First-principles data

compound; symmetry; system; theory; remark; lattice thermal conductivity κ_L at 200 K [W/m-K]; lattice thermal conductivity κ_L at 400 K [W/m-K]; lattice thermal conductivity κ_L at 600 K [W/m-K]
4H-silicon carbide; P6_3mc, no. 186; Mo at an interstitial site, 4H, charge q = 0, n_def = 1 × 10²⁰ cm⁻³, isotropic average; HSE06 (partly with r2SCAN force constants) + T-matrix and Boltzmann transport; "the same calculation in r2SCAN missed its lab check; from a small supercell, whose images affect the defect strongly"; 239; 116; 82.9